Calculated properties

compound & symmetry & theory & result \\
\hline
orthorhombic Ba2Rh2In & #71 & DFT (r2SCAN) & density of electronic states at εF 0.57 per eV per atom \\
orthorhombic Y2PtSi3 & #69 & DFT (r2SCAN) & average imaginary part of the interband relative permittivity (800–2500 nm) 16 \\